Computed values

Calculations on a surface Si atom (bonded to 3 O, and to N of the adsorbate; 0.1 Å below the adsorbate-free surface's top heavy atom) beside the adsorbed product of the step SiMe3(NMe2) → SiMe3* + NMe2* on bare α-quartz SiO2(0001), closed by siloxane bridges (coverage 0.70 per nm²) with PBEsol ΔSCF on r²SCAN+rVV10 geometries (remark: its lab check passed, but had no case like this; the product may have lower forms) yield a Si 2p3/2 core ionization energy (relative to the vacuum level of the surface with no adsorbate, calibrated using one experimental peak) of 108.12 eV and a silicon 2p3/2 core-electron binding energy shift (ΔCEBE) from the same level in the substrate of -0.62 eV.
With optB88-vdW on rev-vdW-DF2 geometries, we obtain for an ordered monolayer of the thiol C11H25NS (R-SH → RS* + ½ H2, R = 11-aminoundecyl) on pristine Cu(100) (grafting density 4.51 molecules/nm², 2 per simulation cell) (remark: not checked against measurements; without the metal adatoms that real thiolates bind) a per-molecule reaction energy ΔEr (from the uncoated surface and gaseous reactant, ΔEr < 0 favorable) of -2.72 eV.
With HSE06 on r²SCAN geometries, we obtain for an In atom (with a share of the trapped electrons; neighbours O at 2.12, 2.16 and 2.25 Å; nearest metal Zn at 2.80 Å; 1.58 Å from the defect) at an O vacancy with one H 2.2 Å away (charge -1; as H on metal; the missing O was bonded to 2 In and 1 Zn; the metals nearest to the vacant site are In at 1.6 Å, Zn at 1.7 Å, In at 2.4 Å, Ga at 3.3 Å and In at 3.5 Å) in a-In–Ga–Zn–O with cation ratio In:Ga:Zn = 3:1:1 (remark: such values missed their lab check, which had only other elements; a learned potential made the glass; it may ionize in a larger cell; metals trap two of the electrons, and in HSE06 such forms are almost never as stable as charge +1) a ¹¹⁵In quadrupolar coupling constant C_Q of -363 MHz and a ηQ of 0.71.
With CCSD(T)//ωB97X-D3(BJ), we obtain for the gas-phase protolysis Zr(NH2)Cl3 + NH3 → Zr(NH2)2Cl2 + HCl (remark: the same calculation in ωB97M-V missed its lab check on transition metals' reaction enthalpies) a reaction enthalpy ΔHr (298 K) of 83.0 kJ mol⁻¹.
Calculations on a bilayer of HfSSe (Se-Hf-S from the bottom) on HfSSe (S-Hf-Se from the bottom) in AbC AcB stacking (bottom-up stacking notation, uppercase anions) with rev-vdW-DF2 with spin-orbit coupling (remark: not checked against measurements) yield a V_top − V_bottom (mean electrostatic potential at each layer's atoms) of 70.5 mV.
With r²SCAN, we obtain for C trapped at a vacancy of Co in CoTi (Pm-3m) (C next to 2 Co and 4 Ti) (remark: not checked against measurements; run without spin, though r2SCAN and PBEsol would make the crystal ferromagnetic; a site further from the vacancy may bind it more) an interstitial C–vacancy binding energy without zero-point correction (positive = attractive) of -0.05 eV and an Eb of interstitial C to the vacancy (with ZPE, Eb > 0 for attraction) of -0.05 eV.
With r²SCAN, we obtain for Sc on Zr's site next to a vacancy of O in monoclinic ZrO2 (P21/c) (charge +1, on the O site with 3 Zr at 2.05 to 2.16 Å) a Bader charge on a single O atom at 3.0 Å from the defect centre of -1.34 e, a ⟨q_Bader⟩ over 2 O atoms at 3.1 Å from the defect centre of -1.33 e, a Bader charge on a single O atom at 3.2 Å from the defect centre of -1.31 e, a ⟨q_Bader⟩ over 2 O atoms at 3.3 Å from the defect centre of -1.37 e, a Bader charge on a single Zr atom at 3.3 Å from the defect centre of 2.62 e and a Bader charge on a single Zr atom at 3.8 Å from the defect centre of 2.67 e.
With rev-vdW-DF2, we obtain for MoCp2Cl2 adsorbed on Mo(110) precovered with 14.3 Zn per nm² (1.75 nm² surface supercell) a smallest bond length between Cl of the adsorbate and Zn of the surface of 2.46 angstrom, a longest Mo-C bond length in the adsorbate of 2.41 angstrom, a longest C-C bond length in the adsorbate of 1.44 angstrom and a Mo–Cl bond length in the adsorbate of 2.53 angstrom.
Calculations on an O vacancy plus H close to the interface between amorphous HfO₂ and a MoS₂ monolayer (d_int = 1.1 Å (in a-HfO₂, from interface #1)) with HSE06+D3(BJ) (remark: one site in one model) yield a net magnetic moment (spin only) in charge state +1 of 0.00 Bohr magnetons, a nearest-neighbor distance of the H atom, to Hf, charge state +1 of 2.000 angstrom and an IAO charge of the H atom, charge state +1 of -0.33 e.
With harmonic transition-state theory on rev-vdW-DF2, we obtain for Al(C₂H₅)₃(ads) → Al(C₂H₅)₂(ads) + C₂H₅(ads) on the Al-terminated (110) surface of Al₃Ta at a CH₃ precoverage of 7.2 nm⁻² (1.4 nm² surface supercell) (remark: this method missed its lab check on clean surfaces' barriers; the layer has a lower arrangement that the search missed; only an estimate, as no saddle converged; may be too fast, as any rise to the separated fragments isn't counted) a log10 of the reactive sticking probability at 300 °C, assuming no blocking by the layer of -17.2.
Calculations on randomly placed W atoms on Ni sites in NiSi2 (Fm-3m) (2.9 per 100 lattice sites, or 9% of the Ni sites, atoms at rest, averaged over directions) with LDA + Kubo-Greenwood on PBEsol geometries yield a residual (zero-temperature) resistivity of 62.7 uOhm cm and a residual resistivity per unit defect concentration of 22 μΩ cm per % of sites.
With RPBE at r²SCAN's lattice, we obtain for C on N's site next to Ti on Al's site in wurtzite AlN (P63mc) (charge -1, Cs symmetry, atom: the defect's C, with 3 Al and 1 Ti as neighbours) an Einstein wavenumber ν̃_E in the stiffest direction with the remaining atoms held fixed of 760 1/cm.